First-principles data

RPBE//rev-vdW-DF2 gives the reaction Ru(cod)(CO)3(g) + 11 O2(g) → Ru(s) + 8 CO2(g) + 3 CO(g) + 6 H2O(g) (cod: 1,5-cyclooctadiene) (remark: this method missed its lab check, putting depositions too far uphill) an electronic energy of reaction of -43.08 eV, a reaction free energy at 200 °C with each gas at 1 bar of -46.44 eV, a reaction free energy at 300 °C with each gas at 1 bar of -47.15 eV and a reaction free energy at 400 °C with each gas at 1 bar of -47.85 eV. optB88-vdW//rev-vdW-DF2 gives the reaction Rh(Me-amd)(CO)2(g) → Rh(s) + CH3NCCH2(g) + HCN(g) + 2 CO(g) + 3/2 H2(g) (Me-amd: N,N'-dimethylacetamidinate) (remark: this method missed its lab check, putting depositions too far uphill) an electronic energy of reaction of 4.54 eV, a reaction free energy at 200 °C with each gas at 1 bar of 0.91 eV, a reaction free energy at 300 °C with each gas at 1 bar of 0.28 eV and a reaction free energy at 400 °C with each gas at 1 bar of -0.36 eV. rev-vdW-DF2 predicts that the reaction Ir(EtCp)(cod)(g) + 9/4 CH3OH(g) → Ir(s) + 15/2 C2H4(g) + 9/4 CO(g) (cod: 1,5-cyclooctadiene) (remark: this method missed its lab check, putting depositions too far uphill) has an electronic energy of reaction of 5.82 eV, a reaction free energy at 200 °C with each gas at 1 bar of -0.19 eV, a reaction free energy at 300 °C with each gas at 1 bar of -1.30 eV and a reaction free energy at 400 °C with each gas at 1 bar of -2.40 eV. RPBE//rev-vdW-DF2 gives Mo(s) formation from MoI<sub>4</sub>(g) and 2 CH<sub>3</sub>OH(g) with 2 HCHO(g) and 4 HI(g) as by-products (remark: this method missed its lab check, putting depositions too far uphill) an electronic energy of reaction of 3.29 eV, a reaction free energy at 200 °C with each gas at 1 bar of 0.84 eV, a reaction free energy at 300 °C with each gas at 1 bar of 0.47 eV and a reaction free energy at 400 °C with each gas at 1 bar of 0.09 eV. optB88-vdW//rev-vdW-DF2 gives the reaction 37/2 Mo(s) + Mo(C6H6)(CO)3(g) → 9 Mo2C(s) + 3/2 MoO2(s) + 3 H2(g) (remark: this method missed its lab check, putting depositions too far uphill) an electronic energy of reaction of -9.96 eV, a reaction free energy at 200 °C with each gas at 1 bar of -11.28 eV, a reaction free energy at 300 °C with each gas at 1 bar of -11.36 eV and a reaction free energy at 400 °C with each gas at 1 bar of -11.47 eV. r2SCAN+rVV10//rev-vdW-DF2 predicts that the reaction WO2Cl2(g) + 5/2 Si2H6(g) → WSi2(s) + SiCl2(g) + 2 SiO(g) + 15/2 H2(g) (remark: this method missed its lab check, putting depositions too far uphill) has an electronic energy of reaction of 2.49 eV, a reaction free energy at 200 °C with each gas at 1 bar of -1.66 eV, a reaction free energy at 300 °C with each gas at 1 bar of -2.45 eV and a reaction free energy at 400 °C with each gas at 1 bar of -3.23 eV. r2SCAN+rVV10//rev-vdW-DF2 predicts that the reaction of gaseous Mo(C<sub>6</sub>H<sub>6</sub>)<sub>2</sub> with 4 SiH<sub>3</sub>Cl(g) to give solid MoSi<sub>2</sub>, 2 C<sub>6</sub>H<sub>6</sub>(g), 2 SiCl<sub>2</sub>(g) and 6 H<sub>2</sub>(g) (remark: this method missed its lab check, putting depositions too far uphill) has an electronic energy of reaction of 0.01 eV, a reaction free energy at 200 °C with each gas at 1 bar of -3.15 eV, a reaction free energy at 300 °C with each gas at 1 bar of -3.75 eV and a reaction free energy at 400 °C with each gas at 1 bar of -4.36 eV.